Calculated properties

clean Ni(100) surface after uptake of 4.2 H atoms/nm², 0.96 nm^2 surface supercell by r2SCAN+rVV10 (remark: a rebuilt layer, which a real surface needn't reach; from a provisional projection) => average ICOHP of the H-Ni bonds for added H coordinated to 3 Ni -1.52 eV, average H–Ni ICOBI of added H atoms coordinated to 3 Ni 0.21
NiAl(110) slab, initially bare, with H surface coverage of 8.7 atoms per square nanometre, 0.92 nm^2 surface supercell by r2SCAN+rVV10 (remark: from a provisional projection) => mean H-Ni ICOHP (added H bonded to 1 Al and 2 Ni) -1.21 eV, mean H-Ni bond order ICOBI (added H bonded to 1 Al and 2 Ni) 0.16, mean H-Al ICOHP (added H bonded to 1 Al and 2 Ni) -2.31 eV, mean H-Al bond order ICOBI (added H bonded to 1 Al and 2 Ni) 0.32